Simulation summary

Compound & Case & Functional & Remark & ¹³⁹La A-tensor principal component (smallest in magnitude) [MHz] & ¹³⁹La A-tensor principal component (intermediate in magnitude) [MHz] & Principal ¹³⁹La hyperfine coupling of largest magnitude [MHz] \\
\hline
hexagonal La2O3 & nearest-neighbor O_{i}–O_{i} pair, charge -1, spin 1/2, about C1 symmetry, nucleus: La with 7 O at 2.32 to 2.78 Å, 4.81 Å from the atom with the most spin & hybrid DFT (HSE06) & this charge is never the stable one; the isotropic part lacks core polarization & 36.4 & 36.6 & 58.3 \\